Simulation summary

Calculations on GaTe monolayer contacted by TaSe$_2$ with r²SCAN+rVV10 yield an unrelaxed work of adhesion of 0.256 J/m², a sheet-to-surface distance of 3.57 Å, a work function Φ of the contact of 5.62 eV and a change in vacuum level upon adsorption of the 2D material of -0.463 eV.